First-principles data

Hf₃Pd₄ (R3̄) by HSE06 hybrid DFT => D(E) averaged from about 0.4 eV below to about 0.4 eV above E_F 0.440 states/eV per atom
AuBi₂Cu₅Sn₄ (P3m1) by HSE06 hybrid DFT => D(E) averaged from about 0.4 eV below to about 0.4 eV above E_F 0.351 states/eV per atom
NbCrPt6 (P4/mmm), Mo substituting for Cr, 1 in 4 by WC => D(E) averaged from about 0.4 eV below to about 0.4 eV above E_F 0.780 states/eV per atom, near-E_F spin polarization 43.49 %, total magnetization of the cell 12.94 Bohr magnetons, maximum spin magnetic moment on a single atom 3.435 Bohr magnetons
Cu₂GePd₆ (C2/m), As-for-Ge substitution, 1 in 4 by GGA-PBEsol => D(E) averaged from about 0.4 eV below to about 0.4 eV above E_F 0.591 states/eV per atom
AlC₂Zr₃ MAX phase, Mo-for-Al substitution, 1 in 6 by HSE06 hybrid DFT => D(E) averaged from about 0.4 eV below to about 0.4 eV above E_F 0.265 states/eV per atom
SrMgPdGe2 (I-4m2), In substituting for Pd, 1 in 5 by r2SCAN meta-GGA => D(E) averaged from about 0.4 eV below to about 0.4 eV above E_F 0.260 states/eV per atom
Hf2Nb7C6 (P1) by HSE06 hybrid DFT => D(E) averaged from about 0.4 eV below to about 0.4 eV above E_F 0.233 states/eV per atom
N₄Sc₃Ti (Cmmm), neutral Ti vacancy, 32-atom cell by GGA-PBEsol => D(E) averaged from about 0.4 eV below to about 0.4 eV above E_F 0.051 states/eV per atom
La₈Sn₅Te (I4̄), neutral Sn-on-La antisite (site 1 of 2), 28-atom cell by r2SCAN+SOC => D(E) averaged from about 0.4 eV below to about 0.4 eV above E_F 0.666 states/eV per atom
iridium dioxide (P4₂/mnm) by SCAN => D(E) averaged from about 0.4 eV below to about 0.4 eV above E_F 0.471 states/eV per atom
Al₈Si₁₈SnSr₉ (C2/m), close pair by GGA-PBEsol => D(E) averaged from about 0.4 eV below to about 0.4 eV above E_F 0.242 states/eV per atom, E(pair) − E(isolated defects) 0.049 eV
Ga₂YZn₆ (P4/mmm) by BEEF-vdW => D(E) averaged from about 0.4 eV below to about 0.4 eV above E_F 0.254 states/eV per atom
CHf₂N₃Nb₂ (P4/mmm) by HSE06 hybrid DFT => D(E) averaged from about 0.4 eV below to about 0.4 eV above E_F 0.353 states/eV per atom
HfMn₄Nb₅Ru₂ (I4mm), far pair by BEEF-vdW => D(E) averaged from about 0.4 eV below to about 0.4 eV above E_F 0.616 states/eV per atom
Al₄CoRh₂ (P4/mmm), neutral Rh-on-Co antisite, 28-atom cell by MS1 => D(E) averaged from about 0.4 eV below to about 0.4 eV above E_F 0.395 states/eV per atom
AgPt₆W (P4/mmm), Mg-for-Ag substitution, 1 in 4 by HSE06 hybrid DFT => D(E) averaged from about 0.4 eV below to about 0.4 eV above E_F 0.408 states/eV per atom
BeCuS₂ (P4̄m2) by r2SCAN meta-GGA => D(E) averaged from about 0.4 eV below to about 0.4 eV above E_F 0.481 states/eV per atom
molybdenum mononitride (Pm3̄m) by HSE06 hybrid DFT => D(E) averaged from about 0.4 eV below to about 0.4 eV above E_F 0.275 states/eV per atom
BaPtGe (P213), K substituting for Ba, 25% K by GGA-PBEsol => D(E) averaged from about 0.4 eV below to about 0.4 eV above E_F 0.414 states/eV per atom
InBi2Se4 (Pbam) by SG4 => D(E) averaged from about 0.4 eV below to about 0.4 eV above E_F 0.280 states/eV per atom
AuInSn (F4̄3m) by TM (remark: doubtful) => D(E) averaged from about 0.4 eV below to about 0.4 eV above E_F 0.333 states/eV per atom
Al₂Pd (Pnma), Ga-for-Al substitution (10-fold site), 1 in 16 by r2SCAN meta-GGA => D(E) averaged from about 0.4 eV below to about 0.4 eV above E_F 0.199 states/eV per atom
tantalum disilicide (P3₁12), Sc-for-Ta substitution, 1 in 9 by r2SCAN+rVV10 => D(E) averaged from about 0.4 eV below to about 0.4 eV above E_F 0.256 states/eV per atom
BPd₂ (Pnnm), Ni-for-Pd substitution, 6.25% Ni by HSE12s => D(E) averaged from about 0.4 eV below to about 0.4 eV above E_F 0.205 states/eV per atom
Mo₃Nb₂W (Cmmm) by r2SCAN meta-GGA => D(E) averaged from about 0.4 eV below to about 0.4 eV above E_F 0.521 states/eV per atom
Cu₃SbSe₄ (I4̄2m) by AM05 => D(E) averaged from about 0.4 eV below to about 0.4 eV above E_F 0.379 states/eV per atom
hcp copper, under +1.5% of biaxial strain in the (0001) plane by HSE06 hybrid DFT => D(E) averaged from about 0.4 eV below to about 0.4 eV above E_F 0.224 states/eV per atom
La₂Pd₃Sn₄Zn (C222), Sb-for-Sn substitution (site 1 of 3), 1 in 12 by HSE06 hybrid DFT => D(E) averaged from about 0.4 eV below to about 0.4 eV above E_F 0.361 states/eV per atom
PtSe₂Te₂Zr (P3m1), P-for-Se substitution (next to 3 Zr), 1 in 8 by DFT-LDA => D(E) averaged from about 0.4 eV below to about 0.4 eV above E_F 0.232 states/eV per atom
AgIn₃Ti₁₂ (P4/mmm), neutral Ag-on-In antisite (site 2 of 2), 32-atom cell by GGA-PBEsol => D(E) averaged from about 0.4 eV below to about 0.4 eV above E_F 1.355 states/eV per atom
Al₂LaSi₂ (P3̄m1), neutral interstitial N atom, 45-atom cell by r2SCAN meta-GGA => D(E) averaged from about 0.4 eV below to about 0.4 eV above E_F 0.306 states/eV per atom
Co₈Nb₃Ta (P3m1), neutral Nb vacancy (next to 12 Co and 4 Nb), 36-atom cell by GGA-PBEsol => D(E) averaged from about 0.4 eV below to about 0.4 eV above E_F 1.384 states/eV per atom, near-E_F spin polarization -8.49 %, total magnetization of the cell 10.1 Bohr magnetons, maximum spin magnetic moment on a single atom 0.696 Bohr magnetons